Computed values

According to HSE06, an O vacancy with added S near the interface of amorphous HfO2 on amorphous InGaZnO4 (0.0 Å into the amorphous HfO2 from interface 1) (remark: one site in one model; this method missed its lab check) has a Fermi-contact term A_iso for S-33, atom of highest spin density, q = +3 of 22.5 MHz.